4H-silicon carbide (space group P6_3mc), phosphorus in an interstitial position | DFT (r2SCAN) (remark: the guest may have taken a host atom's site) | closest phosphorus–carbon distance, charge state +5 1.75 Å